Computed values

r²SCAN+rVV10 gives a surface Si atom (bonded to 3 Co and 2 Si, and to C of the adsorbate; 0.1 Å below the adsorbate-free surface's top heavy atom; one of 2 alike) beside intact adsorbed C2H4 on bare CoSi2(111), ending in a Si-Co-Si trilayer (coverage 0.91 per nm²) a shortest Si–Co bond length of 2.35 Å, a longest Si–Co bond of 2.40 Å, a shortest Si–Si bond of 2.49 Å, a d_max(Si–Si) of 2.51 Å and a surface–adsorbate Si–C bond length of 1.94 Å.